Calculated properties

formula  symmetry  case  functional  remark  result
a single Ir adatom on Si(111), with one F on each top Si atom  -  -  transition-state theory on rev-vdW-DF2 with r²SCAN+rVV10's prefactor  the same calculation in r2SCAN+rVV10 missed its lab check on barriers; it lies within the top layers, so is no ordinary adatom; the saddle lies beneath the surface; an idealized termination  Γ_hop per path in the easiest direction at 25 °C 32000 s⁻¹; Γ_hop per path in the easiest direction at 100 °C 1.2e+06 s⁻¹; Γ_hop per path in the easiest direction at 250 °C 7.8e+07 s⁻¹; Γ_hop per path in the easiest direction at 400 °C 7.8e+08 s⁻¹
BN  F-43m  vacancy of N next to interstitial H, charge +2, atom: B with 3 N at 1.48 Å, 1.8 Å from the defect  r²SCAN ΔSCF  such values missed their lab check, which had only other elements; the H fills the vacancy  B 1s core-level shift relative to the perfect crystal 1.85 eV; B 1s BE shift due to initial-state effects, relative to the perfect lattice 2.07 eV; final-state contribution to the B 1s core-level shift relative to the perfect crystal -0.22 eV
(111)-oriented bixbyite In2O3 with a bare surface  -  Cl atom (bonded to O of the surface) of reacted Cl2 (split into Cl (on O) and Cl (on In)), coverage 0.56 per nm²  r²SCAN ΔSCF on r²SCAN+rVV10 geometries  not checked against measurements; other products may be lower  chlorine 2p3/2 binding energy shift excluding final-state relaxation (measured from Cl bonded to one neighbouring Cl in Cl2 vapour) -0.46 eV
reaction ScCp3* → Sc(cyclo[CCHCHCHCH])Cp2* + H* on Sc/Si-terminated ScSi(010) (axes c < a < b)  -  -  optB88-vdW//rev-vdW-DF2  this method puts whole depositions too far uphill; an adsorbate's ring lies on the surface, and has nearly left its metal  Δ_rE for separately adsorbed species -0.83 eV
clean m-HfO2(-111)  -  C atom (in C6H18N3Sn; bonded to 3 H and N; C-N 1.47 Å; one of 5 alike) of the adsorbed product of the step Sn(NMe2)4 → Sn(NMe2)3* + NMe2*, coverage 0.76 per nm²  PBEsol ΔSCF on r²SCAN+rVV10 geometries  not checked against measurements; the product may have lower forms  ΔBE(C 1s) relative to C bound to 3 H and N in TDMASn vapor 0.16 eV
HCO adsorbed on Ru(0001) precovered with 1.3 chd per nm²  -  1.59 nm² cell, chd: 1,3-cyclohexadiene  RPBE//rev-vdW-DF2  the same calculation in rev-vdW-DF2 missed its lab check on clean surfaces; an adsorbed state may be short-lived; the search may have missed a lower arrangement of the layer; the clean surface's cell may differ in width  change in adsorption energy relative to the clean surface (positive = weaker binding) 0.00 eV
a-ZrO2-coated a-Al2O3  -  O atom (bonded to 3 Zr at 2.04 to 2.21 Å; 2.0 Å from the defect's centre; 1.0 Å into the amorphous ZrO2 from the interface) at an O vacancy (charge +1; spin moment 1 μB; 1.8 Å into the amorphous ZrO2 from the interface) in a stack  PBEsol ΔSCF on HSE06 geometries  atoms' shifts narrowly missed their lab check; one small model of the interface  ΔE_init(O 1s) relative to the mean binding energy inside defect-free a-ZrO2 0.44 eV; final-state term in ΔE_B(O 1s), taking the interior mean of the defect-free amorphous ZrO2 as zero -0.03 eV
β-gallium(III) oxide  C2/m, no. 12  Si-on-Ga substitution paired with a Ti-on-Ga substitution (Si_Ga–Ti_Ga), charge +1, spin 1/2, on the Ga site with 4 O at a mean 1.84 Å and the Ga site with 6 O at a mean 2.00 Å, about Cs symmetry, nucleus: O with 2 Ga at 1.85 Å and 1 Ti at 1.96 Å, 1.96 Å from the atom with the most spin  PBEsol on HSE06 geometries  -  isotropic hyperfine parameter a for ¹⁷O 1.63 MHz; ¹⁷O dipolar hyperfine coupling T (A∥ = a_iso + 2T) 0.93 MHz; ¹⁷O nuclear quadrupole coupling e²Qq/h 4.66 MHz; site spin magnetisation (Voronoi-cell integration) -0.006 electrons
baddeleyite (zirconium dioxide)  -  Pt-on-Zr substitution (Pt_Zr), net spin 0 μB at charge -2 and 1 μB at charge -3  r²SCAN  one charge is never the lowest (negative U); one charge would lose its carrier to a band  configuration coordinate displacement ΔQ for the -2/-3 transition 2.44 amu^½ Å; largest single-atom relaxation between charge states -2 and -3 0.29 Å
rhombohedral LaAlO3  R-3c  Sr on La's site  r²SCAN with HSE06 band edges + a polaron self-interaction correction  r2SCAN misplaces the host's 4f levels; may be too deep; the host's gap may be too narrow; this method missed its lab check  ε(0/1-) − E_v 0.62 eV; E_c − ε(0/1-) 4.69 eV
oxygen vacancy near the interface between amorphous Al2O3 and ZnO(11-20)  -  1.7 Å into the amorphous Al2O3 from interface 1, at a site bonded to 3 Al  r²SCAN  one site in one model; shallow levels aren't counted; a nearby site is lower; a lower state of another sort isn't counted; a lower structure may be missing  stable charge state for E_F from E_V to E_C in ZnO 2 e
wurtzite GaN  P63mc  interstitial W, charge +1, spin 1/2, about Cs symmetry, nucleus: Ga with 4 N at 1.89 to 1.98 Å and 1 W at 2.71 Å, 2.71 Å from the atom with the most spin  DD-PBE0 on HSE06 geometries  the isotropic part lacks core polarization  isotropic hf interaction constant a of ⁶⁹Ga -13.6 MHz; axial hyperfine coupling constant b of ⁶⁹Ga (with A∥ = a + 2b) 2.53 MHz